DFT-PBEsol run on Ca2MnO3 in Immm finished: atomic volume = 12.4 A^3/atom
DFT-PBEsol run on normal spinel MgIn2O4 finished: atomic volume = 12.8 A^3/atom
DFT-PBEsol run on PdCo8 in I4/mmm, +1% biaxial strain in the (001) plane finished: atomic volume = 11.0 A^3/atom
PET-OMAD-S (machine-learned potential) run on ordered Ge0.2Si0.8 in I-4m2, at p = 0.5 GPa finished: atomic volume = 20.4 A^3/atom